{"formula": "gas-phase dissociation Y(OMe)2 → Y(OMe) + OCH3", "xc": "ωB97M-V//ωB97X-D3(BJ)", "remark": "not checked against measurements", "energy required to break the bond at T = 0 K [eV]": 4.27}
{"formula": "vapor-phase CF3CH=CHCF3 splitting into neutral CF3CHCCF3 and H fragments", "case": "parent molecule: (E)-1,1,1,4,4,4-hexafluoro-2-butene", "xc": "CCSD(T)//ωB97X-D3(BJ)", "remark": "not checked against measurements", "energy required to break the bond at T = 0 K [eV]": 4.92}
{"formula": "gas-phase dissociation ZnCl(NMe2) → ZnCl + NMe2", "xc": "CCSD(T)//ωB97X-D3(BJ)", "remark": "not checked against measurements", "energy required to break the bond at T = 0 K [eV]": 3.09}
{"formula": "gas-phase dissociation Ti(MeCp)Cl3 → TiCl3 + MeCp", "xc": "ωB97M-V//ωB97X-D3(BJ)", "remark": "not checked against measurements", "energy required to break the bond at T = 0 K [eV]": 2.98}
{"formula": "the gas-phase dissociation AsH(iPr) → AsH + iPr", "xc": "B2GP-PLYP-D3(BJ)//ωB97X-D3(BJ)", "remark": "not checked against measurements", "energy required to break the bond at T = 0 K [eV]": 2.26}
{"formula": "gas-phase dissociation Zr(NEt2)2 → Zr(NEt2) + NEt2", "xc": "ωB97M-V//ωB97X-D3(BJ)", "remark": "not checked against measurements; a ground state's spin is unsure; spin-contaminated", "energy required to break the bond at T = 0 K [eV]": 3.78}
{"formula": "cleavage of the CrF–O bond in gas-phase CrOF", "xc": "ωB97M-V//ωB97X-D3(BJ)", "remark": "not checked against measurements; unsure, as CCSD(T) disagrees", "energy required to break the bond at T = 0 K [eV]": 4.84}
{"formula": "cleavage of the SnBr–O bond in gas-phase SnOBr", "xc": "PBE0-D3(BJ)//ωB97X-D3(BJ)", "remark": "not checked against measurements", "energy required to break the bond at T = 0 K [eV]": 3.33}
{"formula": "the gas-phase dissociation InMe3(OMe2) → InMe2(OMe2) + CH3", "xc": "r²SCAN-D4//ωB97X-D3(BJ)", "remark": "not checked against measurements", "energy required to break the bond at T = 0 K [eV]": 2.52}
{"formula": "the gas-phase dissociation GeEtCl2 → GeEtCl + Cl", "xc": "ωB97M-V//ωB97X-D3(BJ)", "remark": "not checked against measurements", "energy required to break the bond at T = 0 K [eV]": 2.65}
{"formula": "gas-phase dissociation SiMe3(OiPr) → SiMe3 + OiPr", "xc": "PBE0-D3(BJ)//ωB97X-D3(BJ)", "remark": "not checked against measurements", "energy required to break the bond at T = 0 K [eV]": 4.82}
{"formula": "cleavage of the SiF2–H bond in gas-phase SiHF2", "xc": "ωB97M-V//ωB97X-D3(BJ)", "remark": "not checked against measurements", "energy required to break the bond at T = 0 K [eV]": 1.56}
{"formula": "the gas-phase dissociation HfEtCl3 → HfCl3 + C2H5", "xc": "PBE0-D3(BJ)//ωB97X-D3(BJ)", "remark": "not checked against measurements", "energy required to break the bond at T = 0 K [eV]": 3.09}
{"formula": "the gas-phase dissociation AsO(OH) → AsO + OH", "xc": "r²SCAN-D4//ωB97X-D3(BJ)", "remark": "not checked against measurements", "energy required to break the bond at T = 0 K [eV]": 3.90}
{"formula": "bond breaking in a free ICl molecule to give neutral I and Cl atoms", "xc": "r²SCAN-D4//ωB97X-D3(BJ)", "remark": "not checked against measurements", "energy required to break the bond at T = 0 K [eV]": 2.11}
{"formula": "cleavage of the P(NH2)–H bond in gas-phase PH(NH2)", "xc": "B2GP-PLYP-D3(BJ)//ωB97X-D3(BJ)", "remark": "not checked against measurements; a structure keeps a stray imaginary mode; a ground state's spin is unsure", "energy required to break the bond at T = 0 K [eV]": 3.15}
{"formula": "gas-phase dissociation InH(NMe2) → InH + NMe2", "xc": "ωB97M-V//ωB97X-D3(BJ)", "remark": "not checked against measurements", "energy required to break the bond at T = 0 K [eV]": 1.05}
{"formula": "gas-phase dissociation GaMe3(PH3) → GaMe3 + PH3", "xc": "B2GP-PLYP-D3(BJ)//ωB97X-D3(BJ)", "remark": "not checked against measurements", "energy required to break the bond at T = 0 K [eV]": 0.35}
{"formula": "P(NH2)2(g) dissociating to P(NH2)(g) and NH2(g)", "xc": "CCSD(T)//ωB97X-D3(BJ)", "remark": "not checked against measurements; a ground state's spin is unsure", "energy required to break the bond at T = 0 K [eV]": 3.27}
{"formula": "the gas-phase dissociation InH2Et → InH2 + C2H5", "xc": "B2GP-PLYP-D3(BJ)//ωB97X-D3(BJ)", "remark": "not checked against measurements", "energy required to break the bond at T = 0 K [eV]": 2.48}
{"formula": "the gas-phase dissociation SnMe3(CH2tBu) → SnMe3 + CH2tBu", "xc": "B2GP-PLYP-D3(BJ)//ωB97X-D3(BJ)", "remark": "not checked against measurements", "energy required to break the bond at T = 0 K [eV]": 2.88}
{"formula": "B(OH)2(g) dissociating to B(OH)(g) and OH(g)", "xc": "CCSD(T)//ωB97X-D3(BJ)", "remark": "not checked against measurements", "energy required to break the bond at T = 0 K [eV]": 4.09}
{"formula": "cleavage of the C2F4–F bond in gas-phase C2F5", "case": "parent molecule: pentafluoroethyl radical", "xc": "ωB97M-V//ωB97X-D3(BJ)", "remark": "not checked against measurements", "energy required to break the bond at T = 0 K [eV]": 3.11}
{"formula": "gas-phase dissociation SiH3(NEt2) → SiH3 + NEt2", "xc": "ωB97M-V//ωB97X-D3(BJ)", "remark": "not checked against measurements", "energy required to break the bond at T = 0 K [eV]": 3.78}
{"formula": "cleavage of the Co(CO)3–F bond in gas-phase CoF(CO)3", "xc": "PBE0-D3(BJ)//ωB97X-D3(BJ)", "remark": "not checked against measurements; a ground state's spin is unsure", "energy required to break the bond at T = 0 K [eV]": 4.11}
{"formula": "bond breaking in a free RuI molecule to give neutral Ru and I atoms", "xc": "ωB97M-V//ωB97X-D3(BJ)", "remark": "not checked against measurements; includes a large, rough spin-orbit shift; an atom's spin-orbit lowering may be too small", "energy required to break the bond at T = 0 K [eV]": 2.72}
{"formula": "the gas-phase dissociation Zn(OiPr) → Zn + OiPr", "xc": "PBE0-D3(BJ)//ωB97X-D3(BJ)", "remark": "not checked against measurements", "energy required to break the bond at T = 0 K [eV]": 1.21}
{"formula": "gas-phase dissociation ZnEt2(thf) → ZnEt(thf) + C2H5", "case": "thf: tetrahydrofuran", "xc": "PBE0-D3(BJ)//ωB97X-D3(BJ)", "remark": "not checked against measurements", "energy required to break the bond at T = 0 K [eV]": 2.76}
{"formula": "cleavage of the PF2–H bond in gas-phase PHF2", "xc": "B2GP-PLYP-D3(BJ)//ωB97X-D3(BJ)", "remark": "not checked against measurements", "energy required to break the bond at T = 0 K [eV]": 3.05}
{"formula": "bond breaking in a free CS molecule to give neutral C and S atoms", "xc": "ωB97M-V//ωB97X-D3(BJ)", "remark": "not checked against measurements", "energy required to break the bond at T = 0 K [eV]": 7.35}
{"formula": "the gas-phase dissociation Ir(thd)(CO) → Ir(thd) + CO", "case": "thd: 2,2,6,6-tetramethyl-3,5-heptanedionato", "xc": "PBE0-D3(BJ)//ωB97X-D3(BJ)", "remark": "not checked against measurements", "energy required to break the bond at T = 0 K [eV]": 3.27}
{"formula": "gas-phase dissociation PH2(SMe) → PH(SMe) + H", "xc": "CCSD(T)//ωB97X-D3(BJ)", "remark": "not checked against measurements", "energy required to break the bond at T = 0 K [eV]": 3.13}